{"compound": "ordered SnS₀.₄Se₀.₆", "space_group": "R3̄m", "method": "DFT (PBEsol)", "heat of formation [eV per atom]": -0.52}
{"compound": "TbCo₉Si₄", "space_group": "I4/mcm", "method": "DFT (PBE)", "heat of formation [eV per atom]": -0.49}
{"compound": "TiSnNbS₆", "space_group": "P3m1", "method": "PBE+D3(BJ)", "heat of formation [eV per atom]": -0.99}
{"compound": "SnGeSi₂S₈", "space_group": "Imm2", "method": "DFT (PBE)", "heat of formation [eV per atom]": -0.13}
{"compound": "ordered Ta₀.₇₅Nb₀.₂₅Co₂", "space_group": "P3m1", "method": "LAK", "remark": "doubtful: it includes the strain energy of another functional's geometry", "heat of formation [eV per atom]": 0.03}
{"compound": "Ga₃PAs₂", "space_group": "Imm2", "method": "revPBE", "remark": "doubtful: it includes the strain energy of another functional's geometry", "heat of formation [eV per atom]": -0.35}
{"compound": "TiMoAgCu₂", "space_group": "I4mm", "method": "DFT (r2SCAN)", "heat of formation [eV per atom]": 0.19}
{"compound": "willemite-II Si₃N₄", "space_group": "I4̄3d", "method": "r2SCAN+D4", "heat of formation [eV per atom]": -1.30, "expt.": "Si3N4 (phase not stated): formation enthalpy = -787.8 kJ/mol (298.15 K)"}
{"compound": "Be2CuH6", "space_group": "C222", "method": "PET-MAD-S 1.6 (machine-learned potential)", "heat of formation [eV per atom]": 0.20}
{"compound": "In3Sc2N5", "space_group": "R-3m", "method": "DFT (PBEsol)", "heat of formation [eV per atom]": -0.95}
{"compound": "Hf₂Zr₅N₇", "space_group": "C2/m", "system": "C2/m site ordering, fraction of unlike pairs = 33%", "method": "DFT (r2SCAN)", "heat of formation [eV per atom]": -1.99}
{"compound": "ordered Hf₀.₂₅Zr₀.₇₅O₂", "space_group": "I4̄2m", "method": "DFT (PBE)", "remark": "doubtful: it includes the strain energy of another functional's geometry", "heat of formation [eV per atom]": -3.55}
{"compound": "Gd₄B₂C₃", "space_group": "Pbam", "method": "PBE+U", "heat of formation [eV per atom]": -0.16}
{"compound": "PbSiCSn", "space_group": "P3m1", "method": "SevenNet-l3i5 (machine-learned potential)", "heat of formation [eV per atom]": 0.60}
{"compound": "BiScO₃", "space_group": "R3c", "method": "SCAN", "remark": "doubtful: it includes the strain energy of another functional's geometry", "heat of formation [eV per atom]": -2.53}
{"compound": "Ge2GaSbTe5", "space_group": "R3m", "method": "rev-vdW-DF2", "heat of formation [eV per atom]": -0.12}
{"compound": "InGaTe₃", "space_group": "C2/m", "method": "DFT (PBEsol)", "heat of formation [eV per atom]": -0.15}
{"compound": "Pd₃Ge₂", "space_group": "P6̄m2", "method": "DFT (PBE)", "remark": "doubtful: it includes the strain energy of another functional's geometry", "heat of formation [eV per atom]": -0.22}
{"compound": "LaBiAl₂O₆", "space_group": "P4/mmm", "method": "DFT (PBEsol)", "remark": "doubtful: it includes the strain energy of another functional's geometry", "heat of formation [eV per atom]": -2.80}
{"compound": "NaCl-type ScSe", "method": "PET-MAD-S 1.6 (machine-learned potential)", "remark": "doubtful: it includes the strain energy of another functional's geometry", "heat of formation [eV per atom]": -1.82}
{"compound": "ordered Mg₀.₇₅Hg₀.₂₅Se", "space_group": "Pm", "method": "DFT (PBE)", "remark": "doubtful: it includes the strain energy of another functional's geometry", "heat of formation [eV per atom]": -0.99}
{"compound": "delta-WN", "space_group": "P-6m2", "method": "PBE+SOC", "heat of formation [eV per atom]": -0.08, "expt.": "formation enthalpy = -24.5 kJ/mol (δ, WC-type, 298 K)"}
{"compound": "Fe₃GaB", "space_group": "Pm3̄m", "system": "ferromagnetic configuration", "method": "PW91", "heat of formation [eV per atom]": -0.04}
{"compound": "Ta2ReMoS8", "space_group": "Pmm2", "method": "DFT-LDA", "heat of formation [eV per atom]": -1.08}